Formula	Space group	Method	Result
Na₃GdCl₆	R3	r²SCAN+rVV10	valence band effective density of states Nv at room temperature 1.4e+20 cm⁻³; separation of the two highest valence bands in the VBM spin channel 0.00 eV; absolute VBM↑–VBM↓ separation 0.13 eV
KPb₂SbCl₈	P2/m	r²SCAN+rVV10	mean K Bader volume 20.8 Å^3; mean Pb Bader volume 24.9 Å^3; mean Sb Bader volume 18.6 Å^3; mean Cl Bader volume 34.4 Å^3
EuY₂Se₃	P3̄m1	r²SCAN+rVV10	saturation magnetisation μ_0M_s 0.55 T; spin polarization ratio at the Fermi level 7 %
Rb₂TmInI₆	R3̄	r²SCAN+rVV10	electron effective mass m* 0.76 m_0
Cu₇Ag	C2/m	r²SCAN	Im ε_inter at ħω = 3 eV 6.6; Im ε_inter at ħω = 5 eV 6.4
C₄H₁₂Cl₄Se₂Te	P2₁/c	r²SCAN+rVV10 shifted to the HSE06 gap	static refractive index n(0) 2.18; ε_inf 4.75; real refractive index (589 nm) 2.60; birefringence Δn at long wavelengths 0.312; optical birefringence at 589 nm 0.794; direct optical absorption onset E_onset at 1 μm⁻¹ 2.36 eV
Ca₂Ag₇Al₃	P2/m	r²SCAN	Im ε_inter at ħω = 3 eV 7.2; Im ε_inter at ħω = 5 eV 4.7
K₂PbF₄	Pbam	r²SCAN	hull distance 14 meV/atom; energy of cohesion 3.91 eV per atom; theoretical density 4.46 g cm⁻³; formation enthalpy with spin-orbit coupling -2.709 eV per atom
MgMoF6	P-31c	r²SCAN+U	theoretical direct band gap 2.03 eV
Sc₂MgPd₂Zn₂	C2/m	r²SCAN	resistivity–mean free path product along the worst axis 18.9 ×10⁻¹⁶ Ω m²
KPSeS2	Immm	r²SCAN+rVV10 shifted to the HSE06 gap	theoretical onset energy in excess of the band gap Eg 0.23 eV; direct optical absorption onset E_onset at 10 μm⁻¹ 2.95 eV; direct-transition absorption coefficient α(589 nm) 0.00 per μm; ideal PCE at 0.5 μm absorber thickness (direct transitions only) 13.6 %
Sr₂LaCu₃O₆	P4/mmm	r²SCAN	hole eff. mass (ab plane) 3.5 m_0
Ba₂Ga₃Al₅	Ibam	r²SCAN	DOS at EF 0.23 per eV per atom
B8O	Cm	r²SCAN	C11 486 GPa; C12 74.2 GPa; C13 51.5 GPa; C22 519 GPa; C23 87.9 GPa; C33 515 GPa
MgVF6	C2/m	r²SCAN+U	theoretical direct band gap 1.42 eV
V4O3F9	P1	r²SCAN+U	valence band effective density of states Nv at room temperature 3.9e+20 cm⁻³; separation of the two highest valence bands in the VBM spin channel 0.00 eV; absolute VBM↑–VBM↓ separation 2.55 eV
HfNb2In	Imm2	r²SCAN	mean atomic volume 19.7 Å³ per atom
C₇H₇N₅S	C2/c	HSE	theoretical E_gap 3.20 eV
Rh₃Ir₇	C2/m	r²SCAN	bare Drude plasma energy 8.78 eV; lowest principal unscreened plasma frequency 8.04 eV; negative of the ratio of the real to the imaginary part of the permittivity at 633 nm 0.68; percentage of solar radiation absorbed by an opaque slab 19 %; fraction of daylight transmitted by a 10-nm-thick film 8 %; width of the hyperbolic frequency range 0.00 eV
Cs2BaOsO6	Fm-3m	HSE	theoretical direct band gap 2.30 eV; bandgap calculated with spin–orbit coupling (SOC) 2.23 eV; theoretical smallest direct gap including spin–orbit coupling (SOC) 2.25 eV
strontium hexafluorotitanate (SrTiF₆)	R3̄	r²SCAN	E_f -3.91 eV per atom
MgAl₂B₂₈	P1	r²SCAN	3p-projected electron count per Al site in the occupied bands 1.3; mean energy of the filled aluminum 3p states measured from the valence band edge -7.78 eV; 2p-projected electron count per B site in the occupied bands 2.5; mean energy of the filled boron 2p states measured from the valence band edge -4.94 eV
CaFeV(P2O7)2	P1	r²SCAN+U	hull distance 74 meV/atom; theoretical density 2.99 g cm⁻³
KFe₂S₃	Cmcm	r²SCAN	hole effective mass along [001] 1.8 m_0; mh* along a 7.7 m_0; mh* (∥ b) 8.0 m_0
CaLaIn6	P4/mmm	r²SCAN	plasma energy 5.77 eV; RMS Fermi velocity 8.28 ×10⁵ m/s; ρ·λ 12.9 ×10⁻¹⁶ Ω m²; smallest principal plasma frequency 5.63 eV; plasma frequency along the direction where it is highest 6.06 eV; product of bulk resistivity and mean free path (ρ0λ) along the optimal axis 11.8 ×10⁻¹⁶ Ω m²
RbCd₄As₃	R3̄m	r²SCAN+rVV10	real dielectric function ε1(633 nm) 8.5; absorptive part ε2 of the complex permittivity for 633 nm light 8.3
Mn₂VGe	Fm3̄m	r²SCAN	mean Mn Bader volume 12.7 Å^3; mean V Bader volume 12.0 Å^3; mean Ge Bader volume 18.3 Å^3
NaMnInF₆	P4₂nm	HSE	max abs(m) in Mn atomic spheres 4.28 μB
CsRbK₂V₂O₇	C2/m	HSE	theoretical direct band gap 5.07 eV; bandgap calculated with spin–orbit coupling (SOC) 5.06 eV
Cs₂Cu₂HgCl₆	C2/m	r²SCAN+rVV10 shifted to the HSE06 gap	theoretical onset energy in excess of the band gap Eg 0.21 eV; direct optical absorption onset E_onset at 10 μm⁻¹ 2.41 eV; direct-transition absorption coefficient α(589 nm) 8.6 per μm; ideal PCE at 0.5 μm absorber thickness (direct transitions only) 26.5 %
MgFeB14	Imma	r²SCAN	3d-projected electron count per Fe site in the occupied bands 6.6; mean energy of the filled iron 3d states measured from the valence band edge -2.80 eV; 2p-projected electron count per B site in the occupied bands 2.5; mean energy of the filled boron 2p states measured from the valence band edge -5.81 eV
Ca₂NiIr₂	Immm	r²SCAN	color coordinate L* 76; colour parameter a* 3; b* 1; chroma (C*ab) 3